Computed values

Within PBEsol, Si: the Si(001) surface with 2 B, 1 Si and 3 H added, structure def60a is found to have an energy from the start of -2.57 eV.
Within r2SCAN, HfO2: monoclinic HfO2 with 3 O added, in charge state −2, structure e5166b is found to have an energy from the start of -0.13 eV.